Calculated properties

Formula	System	Method	Remark	Result
bare Mo(110)	O atom (bonded to Ru) of intact adsorbed RuO4, coverage 0.89 per nm²	r2SCAN ΔSCF on r2SCAN+rVV10 geometries	not checked against measurements; partly dissociated, with a bond stretched by over 18%; at best metastable, as a reacted form is lower; a charge-transfer final state, so the main line may lie higher	O 1s XPS chemical shift referenced to O bonded to Ru in the free RuO4 molecule after addition of the adsorbate-free surface's work function -4.71 eV; core-hole screening part of the O 1s CLS relative to O bonded to Ru in an isolated RuO4 molecule, with the pre-adsorption surface work function added to the binding energy -3.61 eV
low-density non-crystalline InGaZnO4 (mass density 5.53 g/cm³)	O atom (neighbours Ga at 1.81 Å (which has 4 O), In at 2.09 Å (5 O), In at 2.15 Å (5 O), Zn at 2.37 Å (5 O)), pristine, quenched model 8	r2SCAN ΔSCF	not checked against measurements; a learned potential made the glass	ΔBE(O 1s) relative to the O mean in the defect-free film 0.09 eV